Simulation summary

We ran r2SCAN on GaMg2N4Ta (Pmn21) and found that its mean Bader charge (Mg) is 1.70 e, its mean Bader charge (Ga) is 1.65 e, its mean Bader charge (Ta) is 2.49 e and its mean Bader charge (N) is -1.89 e.
When Cl4K3Tl (I4/mmm) is calculated with r2SCAN+rVV10, the electrons per atom (filled shells, K 3p) is 6.0, the band centre from the valence band top (filled shells, K 3p) is -12.52 eV, the electrons per atom (filled shells, Tl 6s) is 1.9, the band centre from the valence band top (filled shells, Tl 6s) is -3.52 eV, the electrons per atom (filled shells, Tl 6p) is 0.8 and the electrons per atom (filled shells, Cl 3p) is 5.7.
When Ca4MgN8Nb3 (R-3m) is calculated with r2SCAN, the width of hyperbolic range is 0.00 eV and the mean interband ε2 from 800 to 2500 nm is 1.2.
We ran r2SCAN + SOC on AuInO4Ra2 (P4/mmm) and found that its valence spin splitting is 0.00 meV, its valence spin splitting coefficient α is 0.00 eV Å, its conduction spin splitting is 0.00 meV and its conduction spin splitting coefficient α is 0.00 eV Å.
When CuK5O2S (P4/mmm) is calculated with r2SCAN+rVV10, the electron effective mass is 1.30 electron masses.
When beta-K2SO4-type Cs2SeO4 (Pnma) is calculated with r2SCAN, the bulk modulus is 24 GPa.
When La2OS2 (Pnma) is calculated with HSE06, the computed band gap is 3.08 eV.
We ran r2SCAN on La3ZnGa2 (P4/mmm) and found that its bulk modulus is 53 GPa.
When Al4CoFe3 (P4/mmm) is calculated with r2SCAN, the bulk modulus is 145 GPa.
We ran r2SCAN on AuIr3Sn4Sr2 (P-4m2) and found that its plasma frequency is 3.81 eV, its rms Fermi velocity is 4.59 ×10⁵ m/s, its resistivity times mean free path is 16.4 ×10⁻¹⁶ Ω m², its lowest plasma frequency is 2.23 eV, its highest plasma frequency is 4.39 eV and its resistivity times mean free path along best axis is 12.6 ×10⁻¹⁶ Ω m².
When La3Rh2Ge4 (C2/m) is calculated with r2SCAN, the interband ε2 (0.5 eV) is 50, the interband ε2 (0.75 eV) is 33, the interband ε2 (1 eV) is 26, the interband ε2 (1.25 eV) is 25, the interband ε2 (1.5 eV) is 19 and the interband ε2 (2 eV) is 13.
We ran r2SCAN+rVV10 on I6Na2TlY (R3) and found that its nearest neighbours (Y–I) is 3.03 Å, its nearest neighbours (Na–I) is 3.14 Å and its nearest neighbours (Tl–I) is 3.37 Å.
We ran r2SCAN+rVV10 on Cl6SnZr (R-3) and found that its electron density of states mass is 1.9 m_e, its effective density of conduction states at 300 K is 6.6e+19 per cm³, its distance to the next conduction band is 0.29 eV, its hole mass is 2.2 m_e, its hole density of states mass is 7.2 m_e and its effective density of valence states at 300 K is 4.9e+20 per cm³.
When CaPdSn (Pnma) is calculated with r2SCAN, the quadrupole coupling size (Pd) is 118 MHz, the highest NQR line (Pd) is 34.8 MHz, the field gradient Vzz (Sn) is 11.5 ×10²¹ V/m² and the field gradient's asymmetry (Sn) is 0.57.
When IrNa4O6Sb (C2) is calculated with HSE06, the computed band gap is 2.86 eV.
We ran r2SCAN on BiNbSn (Fddd) and found that its elastic constant (C11) is 178 GPa, its elastic constant (C12) is 51.8 GPa, its elastic constant (C13) is 57.0 GPa, its elastic constant (C22) is 182 GPa, its elastic constant (C23) is 67.6 GPa and its elastic constant (C33) is 200 GPa.